Computed values

LiSr3SbO6 (R-3c) by r2SCAN meta-GGA → magnetization M 0.00 μB/atom
barium cerium oxide (Ba4CeO6) (R-3c, #167) by r2SCAN meta-GGA → magnetization M 0.00 μB/atom
Nb3Sb4Te3 (Im-3m, #229) by r2SCAN meta-GGA → magnetization M 0.00 μB/atom
CuAlGeTe4 (I-4) by r2SCAN+rVV10 → magnetization M 0.00 μB/atom